Simulation summary

r2SCAN run on FePt2Zn in #123 finished: enthalpy of formation = -0.47 eV atom⁻¹
AM05 run on GeSb (germanium antimonide) in #53 (remark: doubtful: it includes the strain energy of another functional's geometry) finished: enthalpy of formation = 0.20 eV atom⁻¹
WC run on LaMn2GeSi in #107 (remark: doubtful: it includes the strain energy of another functional's geometry) finished: enthalpy of formation = -0.52 eV atom⁻¹
rev-vdW-DF2 run on Cs2RbRhO6 in #225 finished: enthalpy of formation = -0.93 eV atom⁻¹
PET-OMat-S (machine-learned potential) run on MnCo2Pd9 in #123 finished: enthalpy of formation = -0.06 eV atom⁻¹
optB88-vdW run on MgGeBi2 in #123 finished: enthalpy of formation = 0.11 eV atom⁻¹
r2SCAN+rVV10 run on NbSnSe4 in #12 (remark: doubtful: it includes the strain energy of another functional's geometry) finished: enthalpy of formation = -0.65 eV atom⁻¹
LDA run on KCdPS4 in I-4 (remark: doubtful: it includes the strain energy of another functional's geometry) finished: enthalpy of formation = -0.64 eV atom⁻¹
rev-vdW-DF2 run on Sn3Hg3Se2Te4 in #8 finished: enthalpy of formation = -0.20 eV atom⁻¹
r2SCAN run on ScLaAl2O6 in P-3m1 finished: enthalpy of formation = -3.42 eV atom⁻¹
HSE06 run on Pb2Cd4Se3Te3 in #8 (remark: doubtful: it includes the strain energy of another functional's geometry) finished: enthalpy of formation = -0.49 eV atom⁻¹
TM run on Ag2Hg2TiS4 in #121 finished: enthalpy of formation = -0.24 eV atom⁻¹
PBEsol run on Ba2CuO2Cl2 in #139 finished: enthalpy of formation = -2.16 eV atom⁻¹
SG4 run on CdCuTiSe4 in #82 finished: enthalpy of formation = -0.43 eV atom⁻¹
OFR2 run on K2ReF6 in P-3m1 (remark: doubtful: it includes the strain energy of another functional's geometry) finished: enthalpy of formation = -2.47 eV atom⁻¹
rev-vdW-DF2 run on GeS (germanium monosulfide) in #44 finished: enthalpy of formation = -0.34 eV atom⁻¹; vs observed: GeS (Pnma): formation enthalpy = -69 kJ/mol, or -0.358 eV/atom (298 K)